First-principles data

DD-RSH-CAM run on Mg2Si2P3As (C2), Sb at the P position (site 2 of 2), 1/12 substitution finished: calculated max. energy gap near E_F = 1.946 eV, calculated HOMO-LUMO gap = 1.946 eV
r²SCAN+D3(BJ) run on Ti2Hf2Se5Te3 (Pm) finished: volume = 25.9 Å3/atom
PBEsol run on GeSi7 (C2/m), neutral missing Si atom (site 4 of 7), germanium-rich, 48 atoms/cell finished: E_f = 3.31 eV
vdW-DF3-opt1 run on SnAg2S2Se(100) slab (Cmc21), slab thickness = 18.3 Å finished: EA = 4.88 eV
r²SCAN+rVV10 run on Ni2Ti2GeSi(010) slab (Pmc21), slab thickness = 14.0 Å finished: density of states N(E) averaged over approximately E_F ± 0.2 eV = 0.605 states/eV per atom
r2SCAN run on In6P3As2Sb (Pm), neutral missing P atom (site 3 of 3), 24-atom supercell (remark: doubtful: the moment doesn't fit the electron count, so bands are partly filled on this k-mesh) finished: total magnetic moment per cell = 0.868 Bohr magnetons, highest spin moment of any atom = 0.102 Bohr magnetons
PET-OMAD-S (machine-learned potential) run on Al6RhIr5 (Cmmm), neutral Rh-on-Ir antisite defect (site 2 of 3), supercell size: 36 atoms, reference: pure elements finished: E_f = -0.36 eV
HSE12s run on Ni2H (P-3m1), (10-11) surface, 9.6 Å film (remark: doubtful: it includes the strain energy of another functional's geometry) finished: E_surf = -2.00 J/m^2